First-principles data

NH2 adsorbed on Mo(110) precovered with 3.6 PF3 per nm², 1.12 nm² cell; optB88-vdW//rev-vdW-DF2 (remark: the same calculation in rev-vdW-DF2 missed its lab check on clean surfaces); energy of formation from NH3(g) and H2(g) -1.43 eV; change in E_ads with respect to the pristine surface (positive = less strongly bound) -0.17 eV
amorphous multicomponent oxide with In, Ga and Zn cations in a mole ratio of 1:3:6, O atom (bonded to 3 Ga at 1.85 to 1.88 Å), quenched structure 8, no defects; r²SCAN (remark: such values missed their lab check; a learned potential made the glass); ¹⁷O quadrupole coupling constant (C_Q) 5.81 MHz; quadrupolar asymmetry parameter ηQ 0.25
indium nitride (InN), vacancy on N's site, charge state +1, free-carrier scattering neglected, directionally averaged; PBEsol (partly with r2SCAN force constants) + T-matrix and Boltzmann transport (remark: the same calculation in r2SCAN missed its lab check on dopants that give free carriers; the defect's scattering is probably a little low; the host's gap nearly or wholly closes in this functional; a lower structure may have been missed; this charge state may not be the stable one); phonon thermal conductivity at 300 K and a defect density of 1 × 10¹⁷ cm⁻³ 112 W m-1 K-1; phonon heat conductivity for 1 × 10¹⁸ defects per cubic centimetre at 300 K 107 W m-1 K-1; lattice thermal conductivity at 300 K for a defect concentration of 1 × 10¹⁹ cm⁻³ 81.9 W m-1 K-1; κL at 300 K with 1 × 10²⁰ defects/cm³ 38.5 W m-1 K-1; phononic thermal conductivity at 300 K with 1 × 10²¹ defects per cubic centimetre 13.0 W m-1 K-1
α-quartz SiO2(10-10) with 7.6 vicinal silanols per nm², band of the bend of OH bonded to Hf and Si (the lower in wavenumber of 2 such; one mode per cell) at the reacting site after the step O-H* + HfCl4 → O-HfCl3* + HCl, 1.3 nm² cell; r2SCAN+rVV10 (remark: the product may have lower forms); contribution of the assigned motion to the band 72 %